First-principles data

Formula, Functional, Remark, Result
P6/mmm TaB2(10-12) on F-43m BP(110), r²SCAN+rVV10, -, shortest distance across 1.88 Å; interface dipole -1.15 eV
LuMo–Al2O3 interface, r2SCAN meta-GGA, a learned potential made the glass; this method failed a lab check: effective work function on HfO₂, effective work function 3.45 eV